Calculated properties

According to r2SCAN with HSE06 band edges, a Ru3Mg gate on alumina (remark: a learned potential made the glass; doubtful) has a barrier height ΦBp of 4.754 eV.
According to r2SCAN with HSE06 band edges, a LaPt gate on hafnium oxide (remark: a learned potential made the glass; doubtful) has a barrier height ΦBp of 4.499 eV.
According to r2SCAN with HSE06 band edges, a Zn3Sn gate on zirconia (remark: a learned potential made the glass; doubtful) has a barrier height ΦBp of 3.775 eV.
According to r2SCAN with hybrid band edges, amorphous Al0.9Ge0.1O1.55 on GaN (remark: a learned potential made the glass) has a hole barrier height of 1.234 eV.
According to r2SCAN with HSE06 band edges, a largely disordered SrZr gate on zirconia, with 4.5 interfacial O atoms per nm² (remark: a learned potential made the glass; doubtful) has a barrier height ΦBp of 4.46 eV.
At the r2SCAN with HSE06 band edges level, a crystalline nickel gate on hafnium oxide, with 7 interfacial O atoms per nm² (remark: a learned potential made the glass; doubtful) shows a barrier height ΦBp of 2.014 eV.
At the r2SCAN with HSE06 band edges level, a crystalline Ni3W gate on zirconia (remark: a learned potential made the glass; doubtful) shows a barrier height ΦBp of 3.654 eV.
At the r2SCAN with HSE06 band edges level, a Ru3Ag gate on hafnium oxide (remark: a learned potential made the glass; doubtful) shows a barrier height ΦBp of 3.553 eV.
At the r2SCAN with hybrid band edges level, gallium nitride covered by Ta0.7Si0.3O2.01N0.22 (remark: a learned potential made the glass) shows a hole barrier height of 0.80 eV.
At the r2SCAN with HSE06 band edges level, a Cu3Ir gate on silica (remark: a learned potential made the glass; doubtful) shows a barrier height ΦBp of 5.113 eV.
At the r2SCAN with HSE06 band edges level, In3Pd on amorphous ZrO2 (remark: a learned potential made the glass; doubtful) shows a barrier height ΦBp of 3.838 eV.
At the r2SCAN with HSE06 band edges level, a crystalline Mo3NbC4 gate on zirconia, with 7 interfacial O atoms per nm² (remark: a learned potential made the glass; doubtful) shows a barrier height ΦBp of 3.335 eV.